Calculated properties

- (2×2)-O_hcp/Ru(0001) at θ_O = 0.25, surface Ru atom (bonded to 9 Ru, and to C of the adsorbate; 1.2 Å below the adsorbate-free surface's top heavy atom; one of 2 alike) beside intact adsorbed NiCp2, coverage 0.99 per nm²: PBEsol ΔSCF on r2SCAN+rVV10 geometries (remark: its lab check passed, but had no case like this; partly dissociated, with a bond stretched by over 18%) Ru 3d5/2 BE (vs. EF, one-point calibration to experiment) 279.61 eV, Ru 3d5/2 CLS relative to the substrate component -0.38 eV